1. Si(001)-2×1 surface terminated by a top layer of Ge, otherwise free of adsorbates, reaction BCl* → B* + Cl* (decomposition of an adsorbed fragment; the group's Cl moves to a surface Ge atom that is two bonds from its site) bridging the two atoms of one dimer (Ge and Ge), 2.36 nm² surface cell: transition-state theory on HSE06-D3(BJ)//r2SCAN+rVV10 (remark: r2SCAN+rVV10 missed its lab check on barriers; a state with two lone dangling bonds may have a lower, spin-polarized form; the reference surface isn't in its lowest form) log₁₀[k(400 °C)/s⁻¹] for the barrier-crossing step 0.8, log₁₀[k(600 °C)/s⁻¹] for the barrier-crossing step 3.4, log₁₀[k(800 °C)/s⁻¹] for the barrier-crossing step 5.0, log₁₀[k(1000 °C)/s⁻¹] for the barrier-crossing step 6.1
2. NH2/NH-terminated β-Si3N4(10-10) (4.5 NH2/nm², 4.5 NH/nm²), etch step (*N)3SiF + HF(g) + NH3(g) → (*N)2SiF2 + *NH + NH3(g) (HF breaking the Si-N back bond, with NH3 as the proton's relay), 1.32 nm² supercell: transition-state theory on HSE06-D3(BJ)//r2SCAN+rVV10 with a ωB97M-V cluster correction (remark: r2SCAN+rVV10 missed its lab check on barriers) decadic logarithm of the barrier-crossing rate constant in s⁻¹ from the adsorbed state at 25 °C -9.7, decadic logarithm of the barrier-crossing rate constant in s⁻¹ from the adsorbed state at 250 °C -0.4, decadic logarithm of the barrier-crossing rate constant in s⁻¹ from the adsorbed state at 600 °C 4.5
3. Cl-terminated α-cristobalite SiO2(101) (4.9 Cl nm⁻²), etch step (*O)3SiCl + HCl(g) + H2O(g) → (*O)2SiCl2 + *OH + H2O(g) (HCl breaking the Si-O back bond, with H2O as the proton's relay), 1.63 nm² supercell: transition-state theory on HSE06-D3(BJ)//r2SCAN+rVV10 with a ωB97M-V cluster correction (remark: r2SCAN+rVV10 missed its lab check on barriers; the products lie above the transition state) decadic logarithm of the barrier-crossing rate constant in s⁻¹ from the adsorbed state at 25 °C -17.0, decadic logarithm of the barrier-crossing rate constant in s⁻¹ from the adsorbed state at 250 °C -5.2, decadic logarithm of the barrier-crossing rate constant in s⁻¹ from the adsorbed state at 600 °C 1.1